Computed values

CH6F6N3As (R-3m, #166) / PET-OMat-S+D3(BJ) (machine-learned potential) (remark: without LO-TO splitting) / top optical phonon: 3605 cm⁻¹
SrAg4Sn (F-43m, #216) / DFT-r2SCAN (remark: without LO-TO splitting) / top optical phonon: 202 cm⁻¹
Fe7Pt (P4/mmm, #123) / SevenNet-0 (machine-learned potential) (remark: without LO-TO splitting) / top optical phonon: 232 cm⁻¹
PdCo2Pt5Ni2 (P2/m) / SevenNet-0 (machine-learned potential) (remark: without LO-TO splitting) / top optical phonon: 216 cm⁻¹
Sr2RuZnO6 (C2/m, #12) / CHGNet 0.3.0 (machine-learned potential) (remark: without LO-TO splitting) / top optical phonon: 662 cm⁻¹
C15 ScAl2 (Fd-3m) / MACE-MPA-0 (machine-learned potential) (remark: without LO-TO splitting) / top optical phonon: 418 cm⁻¹
C28H30O2S2 (P-1, #2), 1.5 GPa / rVV10 (remark: doubtful: the cell isn't fully relaxed; without LO-TO splitting) / top optical phonon: 3130 cm⁻¹
NaPb4Ta3O12 (Im-3m, #229) / DFT-PBEsol (remark: without LO-TO splitting) / top optical phonon: 845 cm⁻¹
Sr3Cd2P4 (C2/m) / DFT-PBEsol (remark: without LO-TO splitting) / top optical phonon: 398 cm⁻¹
Hf5Mo4 (P-3m1, #164) / DFT-PBEsol (remark: without LO-TO splitting) / top optical phonon: 211 cm⁻¹
CsRbBrI (P4/mmm) / DFT-PBEsol (remark: without LO-TO splitting) / top optical phonon: 85 cm⁻¹
ordered Hf0.5Zr0.5Si (P4/mmm, #123), uniaxial strain ∥ [100]: +1% / SevenNet-l3i5 (machine-learned potential) (remark: without LO-TO splitting) / top optical phonon: 373 cm⁻¹